Simulation summary

DFT-r2SCAN run on amorphous multicomponent oxide with In, Ga and Zn cations in a mole ratio of 2:2:1, O atom (bonded to 1 In and 2 Ga; 3.86 Å from the defect) at interstitial H (charge -1; as H on metal; nearest metals In at 1.7 Å, Ga at 2.5 Å, Ga at 2.6 Å, Zn at 3.2 Å and Ga at 3.3 Å) (remark: such values missed their lab check; a learned potential made the glass; usually not the lowest form at this charge; includes a lasting rearrangement of the glass) finished: C_Q (e²qQ/h) of ¹⁷O = 4.67 MHz, electric field gradient asymmetry parameter = 0.40
PW6B95-D3(BJ)//ωB97X-D3(BJ) run on gas-phase abstraction Ir(EtCp)(chd) + OH → Ir(cyclo[CH2CHCHCHCHCH])(EtCp) + H2O, chd: 1,3-cyclohexadiene (remark: the same calculation in ωB97M-V missed its lab check on activation energies; part of the path wasn't followed, so the barrier may be higher) finished: enthalpy of activation at 298 K (doublet pathway, from separated reactants) = -34.4 kJ/mol
DFT-r2SCAN run on monoclinic ordered Hf₀.₅Zr₀.₅O₂ in Pc, F_O–Mg_Hf complex, polar o-phase, (001) planes stacked Hf/Zr/Hf/Zr, q = -1, O site with 2 × d(Hf–O) of 2.04–2.13 Å and 1 × d(Zr–O) of 2.17 Å (remark: such values missed their lab check) finished: initial-state O 1s core-level shift ΔE_B with respect to the perfect crystal for the atom at 2.2 Å from the defect centre = -0.50 eV, initial-state O 1s core-level shift ΔE_B with respect to the perfect crystal for the atom at 2.4 Å from the defect centre = -0.52 eV, initial-state contribution to the O 1s XPS binding-energy shift from the pristine crystal, averaged over 2 atoms 2.5 Å from the defect centre = -0.54 eV, initial-state O 1s core-level shift ΔE_B with respect to the perfect crystal for the atom at 2.8 Å from the defect centre = -0.65 eV, initial-state O 1s core-level shift ΔE_B with respect to the perfect crystal for the atom at 2.9 Å from the defect centre = -0.12 eV, initial-state O 1s core-level shift (CLS, binding-energy scale) from the perfect lattice for one atom in the shell 3.2 Å from the defect center, ranked 3rd of the shell's 3 site classes by decreasing value = -0.49 eV
HSE06-D3(BJ)//r²SCAN+rVV10 run on hydroxylated HfO₂ (monoclinic) (1̄11), 2.3 terminal + 2.3 bridging OH/nm^2, reaction O-H* + O-HfBr3* → (O)2HfBr2* + HBr (later ligand exchange; following O-H* + HfBr4 → O-HfBr3* + HBr; the grafted Hf is bonded to two O and one OH of the surface), slab model with a 1.31 nm² lateral cell (remark: not checked against measurements) finished: reaction energy to separated products at the most favorable site found = 1.99 eV
DFT-PBEsol run on antipolar Pbca ZrO₂ co-doped with 6.25% Ga on the cation sublattice and 3.12% F on the anion sublattice, fully relaxed Zr₃₀Ga₂O₆₂F₂ supercell, one special quasi-random structure (remark: not checked against measurements) finished: ΔE relative to the polar Pca2_1 phase = 3.1 meV per formula unit
r²SCAN+rVV10 run on β-Si₃N₄ (0001) surface without adsorbates, Si atom (bonded to 3 C and Cl) of intact adsorbed SiMe3Cl, surface concentration Γ = 0.67 nm⁻² (remark: the surface is metastable, as it has a lower form; at best metastable, as a reacted form is lower) finished: shortest Si-C bond distance = 1.85 Å, length of the longest silicon–carbon bond = 1.86 Å, interatomic distance between bonded Si and Cl atoms = 2.23 Å, z − z(top heavy atom of the adsorbate-free surface) = 2.7 Å
scalar-relativistic r²SCAN run on pair of neutral Li and Pt atoms in vacuum, energetically lowest electronic state obtained finished: HOMO level at 0.125 Å separation = -3.02 eV, HOMO level at 0.15 Å separation = -3.05 eV, HOMO level at 0.2 Å separation = -3.09 eV, HOMO level at 0.25 Å separation = -3.11 eV, HOMO level at 0.3 Å separation = -3.16 eV, HOMO level at 0.35 Å separation = -3.24 eV
r²SCAN+rVV10 run on Pca2₁ ZrO₂ with Sc on 3.12% and Nb on 3.12% of the cation sites, fully relaxed Zr₃₀ScNbO₆₄ supercell, one special quasi-random structure finished: cell volume per cation = 33.77 Å^3, mean displacement of the anions along the polar axis from the cubic fluorite positions = 0.288 Å